DFT results

When cesium lithium gold chloride (Cs<sub>2</sub>LiAuCl<sub>6</sub>) (space group No. 139) is calculated with r2SCAN+rVV10, the total magnetic moment per atom is 0.0 μB/atom.
When lithium scandium hafnium sulfide (LiScHfS<sub>3</sub>) (space group No. 156) is calculated with r2SCAN, the total magnetic moment per atom is 0.0 μB/atom.
We ran r2SCAN on calcium platinum antimonide (CaPtSb) (space group No. 62) and found that its total magnetic moment per atom is 0.0 μB/atom.
When K<sub>4</sub>MoO<sub>8</sub>S (space group No. 22) is calculated with r2SCAN, the total magnetic moment per atom is 0.0 μB/atom.